Calculated properties

Pt3Sn (P63/mmc, No. 194)
functional: r2SCAN
g(E_F): 0.47 per eV per atom

Ti6MnGe2 (P-62m, No. 189)
functional: r2SCAN
g(E_F): 0.77 per eV per atom